Computed values

* cubic GaAs(110) with a cubic KMnF₃(110) overlayer, coincidence cell 2: r2SCAN+rVV10 with HSE06 band edges VBO (KMnF₃ − GaAs) -2.35 eV, CBO (KMnF₃ − GaAs) 1.42 eV
* cubic BaSe(100) with a cubic Sc₄C₃(100) overlayer: r2SCAN+rVV10 with HSE06 band edges VBO (Sc₄C₃ − BaSe) 2.29 eV, CBO (Sc₄C₃ − BaSe) 0.592 eV
* Cr(110) on BeAl2O4(100) (olivine structure): r2SCAN+rVV10 with HSE06 band edges electron Schottky barrier 4.32 eV
* hexagonal TaSi₂(101̄0) on tetragonal LaCuOS(102): r2SCAN+rVV10 minimum distance across the interface d_min 1.91 Å, interface dipole 0.216 eV
* NbSi₂/SiGe(001) interface: r2SCAN with HSE06 band edges electron Schottky barrier 0.696 eV, hole Schottky barrier 0.338 eV
* LaAlₓGa₁₋ₓO₃ (x = 0.5)–NaTaO₃ heterointerface, strained to NaTaO₃ (001): a dielectric-dependent hybrid with spin–orbit coupling (remark: this method failed a lab check: barrier for electrons) CBO (NaTaO₃ − LaAl₀.₅Ga₀.₅O₃) -1.54 eV
* P6/mmm ThIr5(10-10) on I-42d MgGeP2(101): r2SCAN+rVV10 with HSE06 band edges (remark: this method failed a lab check: a barrier's change between two metals on one substrate) electron Schottky barrier 0.978 eV, hole Schottky barrier 1.11 eV
* ferroelectric orthorhombic ZrO₂(100) on monoclinic TaON(100): r2SCAN+rVV10 W_sep 3.08 J/m^2, minimum distance across the interface d_min 2.05 Å, interface dipole -0.637 eV
* Fm-3m Co2FeAl(100) on P4/mmm BaNb4O6(001): r2SCAN+rVV10 W_sep 3.26 J/m^2, minimum distance across the interface d_min 1.94 Å, ΔΦ (Co₂FeAl relative to BaNb₄O₆) 1.08 eV
* BiITe on SnS2: r2SCAN+rVV10 interlayer binding energy 11.9 meV/Å^2, vdW gap width 3.49 Å, interface dipole -0.0838 eV
* body-centered tetragonal In(101) on cubic Co₂MnGa(100): r2SCAN+rVV10 W_sep 2.78 J/m^2, minimum distance across the interface d_min 2.57 Å, ΔΦ (In relative to Co₂MnGa) -0.351 eV
* Ti₄CN₃ (R3̄m, rhombohedral): DFT (r2SCAN) enthalpy of formation -1.72 eV/atom